Computed values

- HgZn2SeTe2 (space group Imm2), under uniaxial strain of +1% in the [010] direction, other dimensions fixed: r²SCAN minimum optical phonon frequency ω_min at the Γ point (imaginary modes negative) 27.03 cm^-1
- CsZnAs (space group P63/mmc): GGA-PBEsol minimum optical phonon frequency ω_min at the Γ point (imaginary modes negative) 41.35 cm^-1